Calculated properties

Formula  System  Functional  Binding energy of the Mo 3d5/2 photoemission line (zero at the Fermi level, calibrated using one measured line) [eV]  Mo 3d5/2 BE shift from the substrate signal [eV]  Initial-state term of ΔEB(Mo 3d5/2) relative to the substrate line [eV]  ΔBE_final(Mo 3d5/2) vs. substrate peak [eV]
Mo(110) surface with a 1/2 ML (2×1) oxygen overlayer in threefold sites  surface Mo atom (bonded to 2 O and 10 Mo, and to O of the adsorbate; 1.1 Å below the adsorbate-free surface's top heavy atom) beside intact adsorbed OH, θ = 0.89 nm⁻²  r²SCAN ΔSCF on r²SCAN+rVV10 geometries  228.42  0.53  0.66  -0.13